DFT results

TiRuNi₂Si₈ (space group P2/m, No. 10), at 2 gigapascals / r2SCAN / density of states within about 0.4 eV of the Fermi level: 0.255 states/eV per atom
Hf₂Co₁₂P₇ (space group P6̄, No. 174), non-spin-polarized / PBEsol (remark: doubtful) / density of states within about 0.4 eV of the Fermi level: 0.834 states/eV per atom
GeSiCSn (space group Cm) / r2SCAN / density of states within about 0.4 eV of the Fermi level: 0.160 states/eV per atom
Cu₄In₇Sn (space group P4̄3m, No. 215), constrained to the Au₄In₇Sn lattice / PBE / density of states within about 0.4 eV of the Fermi level: 0.419 states/eV per atom
PtPdSi (space group P4/nmm, No. 129) / PBE / density of states within about 0.4 eV of the Fermi level: 0.327 states/eV per atom / energy relative to the F-43m order: 6.206 meV/atom
Ti₄W₃IrSi₈ (space group Pm, No. 6), at 4 gigapascals / PBEsol / density of states within about 0.4 eV of the Fermi level: 0.617 states/eV per atom
orthorhombic TiNiSi (space group Pnma, No. 62) / LDA / density of states within about 0.4 eV of the Fermi level: 0.536 states/eV per atom
ZrNbN₂ (space group Imma, No. 74), +0.5% [100] uniaxial strain / PBE / density of states within about 0.4 eV of the Fermi level: 0.392 states/eV per atom